Crystal; Case; Functional; Remark; N character of the CBM [%]; CBM spin splitting (minority − majority) [eV]
3C-SiC (F-43m) with N on 1.56% of the Si sites (7.6×10²⁰ cm⁻³); periodic array of neutral dopants, at the undoped r2SCAN lattice, site symmetry 3m, no spin-orbit coupling; r2SCAN; not checked against measurements; 1.4; -0.023